Calculated properties

DFT (LDA) predicts that Zn$_{2}$CdHg$_{3}$Te$_{6}$ (0 1 0) [Cm] (20.1 Å thin film) has an ionization energy of 5.08 eV.

RPBE predicts that Fe substituting for Co in IrCoCu2Al4 [Cmm2] (1 in 4) (remark: doubtful: it includes the strain energy of another functional's geometry) has a substitution energy of 0.36 eV.

DFT (PBEsol) gives Mn$_{3}$Co$_{3}$S$_{2}$O$_{4}$ [C2/m] a calculated band gap of 0.00 eV.

PW91 gives neutral B at an interstitial site in WC-type NbN [P-6m2] (supercell of 36 atoms) (remark: doubtful) a density of states within about 0.4 eV of the Fermi level of 0.196 states/eV per atom.